Calculated properties

BeSeTeZn (space group #156), +3% biaxial strain in the (0001) plane, other dimensions held; GLLB-SC; m$_h$* (harmonic average over directions): 0.327 m0
ordered AlP$_{0.75}$As$_{0.25}$ (space group #38), -1.2% uniaxial strain along [010]; rSCAN; m$_h$* (harmonic average over directions): 0.353 m0; E(ε) − E(0): 1.288 meV per atom; uniaxial stress σ (positive in tension): -1.628 GPa